Simulation summary

TiZr₂Se₆ (space group Immm) | PBE | DOS near E_F (about ±0.2 eV): 0.574 states/eV per atom | DOS spin polarization near E_F: 62.25 % | largest local magnetic moment (spin contribution): 0.506 Bohr magnetons
NiAs-type MoN (space group P63/mmc) | revTPSS | DOS near E_F (about ±0.2 eV): 0.459 states/eV per atom | average band velocity magnitude at E_F: 7.058 10⁵ m/s
NiPt (space group Pm-3m) | SCAN | DOS near E_F (about ±0.2 eV): 1.438 states/eV per atom | average band velocity magnitude at E_F: 3.522 10⁵ m/s
CaIn₂Si₂ (space group P4mm), ε_[001] = +0.5%, uniaxial | r2SCAN | DOS near E_F (about ±0.2 eV): 0.142 states/eV per atom
Cs2CuF6 (space group Fm-3m), -4.5% biaxial strain in the (001) plane, other dimensions held | PBEsol (remark: doubtful) | DOS near E_F (about ±0.2 eV): 0.551 states/eV per atom | strain energy per atom: 13.71 meV per atom
SnSeTe (space group P-3m1), on the lattice of WSeTe | LDA | DOS near E_F (about ±0.2 eV): 0.574 states/eV per atom
NbCrN2 (space group P3m1) | MS2 | DOS near E_F (about ±0.2 eV): 0.510 states/eV per atom | average band velocity magnitude at E_F: 3.542 10⁵ m/s | DOS spin polarization near E_F: 6.87 % | largest local magnetic moment (spin contribution): 1.913 Bohr magnetons
HfNb₂CN₂ (space group P3m1) | AM05 | DOS near E_F (about ±0.2 eV): 0.426 states/eV per atom
NiPd₃Ge₄ (space group Pm) | PBE | DOS near E_F (about ±0.2 eV): 0.282 states/eV per atom
NaCl-type yttrium antimonide, pressurized to 1.5 GPa | PBE | DOS near E_F (about ±0.2 eV): 0.144 states/eV per atom
hexagonal GST124 (space group R3̄m) | PBEsol | DOS near E_F (about ±0.2 eV): 0.307 states/eV per atom
VTaCSi (space group R3m) | r2SCAN | DOS near E_F (about ±0.2 eV): 0.889 states/eV per atom | average band velocity magnitude at E_F: 3.521 10⁵ m/s
GaTaS₂Se₂ (space group P2/m) | r2SCAN+rVV10 | DOS near E_F (about ±0.2 eV): 0.124 states/eV per atom
NaBa3N (space group P63/mmc), -3% biaxial strain in the (10-10) plane, other dimensions held | LDA | DOS near E_F (about ±0.2 eV): 0.635 states/eV per atom | strain energy per atom: 8.751 meV per atom | average in-plane stress (tensile positive): -1.353 GPa
α-zirconium (space group P6₃/mmc) | LDA | DOS near E_F (about ±0.2 eV): 1.056 states/eV per atom
Sr₂TiNbO₆ (space group Fm3̄m), ε_[110] = +1.5%, uniaxial | PBEsol | DOS near E_F (about ±0.2 eV): 0.206 states/eV per atom | strain energy per atom: 2.045 meV per atom | tension-positive uniaxial stress: 3.606 GPa
Cu₂ZnGeTe₄ (space group I4̄2m) | PBE+D3(BJ) (remark: doubtful) | DOS near E_F (about ±0.2 eV): 0.105 states/eV per atom
NbWSe3Te (space group P3m1), +3% biaxial strain in the (0001) plane | r2SCAN+rVV10 | DOS near E_F (about ±0.2 eV): 0.512 states/eV per atom | strain energy per atom: 23.57 meV per atom | average in-plane stress (tensile positive): 5.347 GPa
TiSnTe₄ (space group P3m1) | rVV10 | DOS near E_F (about ±0.2 eV): 0.649 states/eV per atom
Pd₆GeSi₂ (space group P6̄), ε_[0001] = +1%, uniaxial | PBE+SOC (remark: doubtful: the k-mesh, or the interpolation on it, may be too coarse) | DOS near E_F (about ±0.2 eV): 0.217 states/eV per atom
ScNiZn (space group Cmcm) | AM05 | DOS near E_F (about ±0.2 eV): 0.606 states/eV per atom
HfTiN2 (space group P4/mmm), +1.6% uniaxial strain along [110], other dimensions held | PBEsol | DOS near E_F (about ±0.2 eV): 0.400 states/eV per atom | average band velocity magnitude at E_F: 7.548 10⁵ m/s | strain energy per atom: 4.951 meV per atom | tension-positive uniaxial stress: 9.459 GPa
PdReTe₄ (space group P3̄m1) | rev-vdW-DF2 | DOS near E_F (about ±0.2 eV): 0.901 states/eV per atom
RuBiFe₂O₆ (space group R3) | PBEsol (remark: not the ground state) | DOS near E_F (about ±0.2 eV): 0.825 states/eV per atom | DOS spin polarization near E_F: -33.30 % | largest local magnetic moment (spin contribution): 3.320 Bohr magnetons